Computed values

We ran HSE06 on MnGa₂S₄ (I4̄, #82) (-1.5% biaxial strain in the (001) plane) and found that its strain along the (001) plane normal is 1.634 %.
We ran r2SCAN on Sr₄Sb₂O (I4mm, #107) (-1.2% biaxial strain in the (001) plane) and found that its strain along the (001) plane normal is 1.016 %.
When KAuC₂ (P4₂/mmc, #131) (-1.2% biaxial strain in the (001) plane) is calculated with r2SCAN, the strain along the (001) plane normal is 0.860 %.